Computed values

Crystal, Symmetry, Method, Result
CrMo2O8Tl, P-3m1, r2SCAN+U, "sizes of spin moments (with spin-orbit coupling, Cr) 2.36 μB"
Fr2PtSb, Amm2, r2SCAN+rVV10, "sizes of spin moments (with spin-orbit coupling, Pt) 0.20 μB"
Bi2CrO6, P42/mnm, r2SCAN, "sizes of spin moments (with spin-orbit coupling, Cr) 2.23 μB"
FeHf4Rh3, P4/mmm, r2SCAN, "sizes of spin moments (with spin-orbit coupling, Fe) 1.75 μB"
Au2Pd5V, I4/mmm, r2SCAN, "sizes of spin moments (with spin-orbit coupling, V) 1.51 μB"
Br4Fr2I2Nb, I4/mmm, r2SCAN+rVV10, "sizes of spin moments (with spin-orbit coupling, Nb) 0.68 μB; net spin moment (with spin-orbit coupling) 1.00 μB per formula unit"
BaFeI4, I4_122, r2SCAN+U+rVV10, "sizes of spin moments (with spin-orbit coupling, Fe) 3.58 μB"
TiNiPtGa, I-4m2, r2SCAN, "sizes of spin moments (with spin-orbit coupling, Ti) 0.23 μB; sizes of spin moments (with spin-orbit coupling, Ni) 0.62 μB; net spin moment (with spin-orbit coupling) 1.01 μB per formula unit"
LaCm(PO4)2, I-4m2, r2SCAN, "sizes of spin moments (with spin-orbit coupling, Cm) 6.34 μB; net spin moment (with spin-orbit coupling) 6.84 μB per formula unit"
FeO7SbSr3, I4mm, r2SCAN+U, "sizes of spin moments (with spin-orbit coupling, Fe) 3.86 μB"
Li2CaPuCl8, P-1, r2SCAN+rVV10, "sizes of spin moments (with spin-orbit coupling, Pu) 3.66 μB; net spin moment (with spin-orbit coupling) 3.85 μB per formula unit"
Pt3Rh, I4/mmm, r2SCAN, "sizes of spin moments (with spin-orbit coupling, Rh) 0.80 μB; sizes of spin moments (with spin-orbit coupling, Pt) 0.29 μB; net spin moment (with spin-orbit coupling) 1.61 μB per formula unit"
Cl4FeRa, I4_122, r2SCAN+U+rVV10, "sizes of spin moments (with spin-orbit coupling, Fe) 3.51 μB"
Y2FeSn4, Amm2, r2SCAN, "sizes of spin moments (with spin-orbit coupling, Fe) 2.33 μB"
BiIn2Pu, P4/mmm, r2SCAN+rVV10, "sizes of spin moments (with spin-orbit coupling, Pu) 5.12 μB"
B2GdN2Rh2Yb, P4mm, r2SCAN, "sizes of spin moments (with spin-orbit coupling, Gd) 6.84 μB; sizes of spin moments (with spin-orbit coupling, Yb) 0.27 μB"